DFT results

We ran rev-vdW-DF2 on boron monosulfide (space group P-3m1) and found that its lowest zone-center optical phonon frequency (negative if imaginary) is 202.0 cm⁻¹, its lattice thermal conductivity at 300 K, averaged over x, y and z is 136.9 W/mK, its phonon thermal conductivity κ<sub>ph</sub> in the plane normal to c at 300 K is 202.0 W/mK and its average lattice thermal conductivity of the isotopically pure crystal at 300 K is 150.7 W/mK. We ran HSE06 on KTlBr<sub>2</sub> (space group P4/mmm) and found that its calculated energy gap is 3.22 eV. When LiBiTe<sub>2</sub> (space group R-3m) is calculated with HSE06, the calculated energy gap is 1.59 eV. We ran PBEsol on Hf2Nb2PdIn (space group Pm) and found that its mass density is 11.42 g/cc, its nearest-neighbor distance averaged over all atoms is 2.856 Å, its average distance from Nb to its 14 nearest neighbors is 3.095 Å and its average distance from Hf to its 14 nearest neighbors is 3.095 Å. When Be<sub>8</sub>Se<sub>7</sub>O (space group P3m1) is calculated with PBEsol, the calculated energy gap is 1.93 eV. We ran HSE06 on NaLi<sub>3</sub>Be<sub>2</sub>S<sub>4</sub> (space group Cm) and found that its shortest S nearest-neighbour distance is 2.094 Å and its maximum first-shell bond length around sulfur is 2.148 Å. We ran r2SCAN on SrAg2GaSn (space group Imm2) and found that its enthalpy of formation is -0.35 eV per atom. When LiClF2 (space group R-3m) is calculated with r2SCAN, the lowest zone-center optical phonon frequency (negative if imaginary) is 128.8 cm⁻¹, the one-third of the trace of the high-frequency dielectric tensor is 2.564, the mean long-wavelength refractive index is 1.601 and the n<sub>e</sub> − n<sub>o</sub> is 0.420.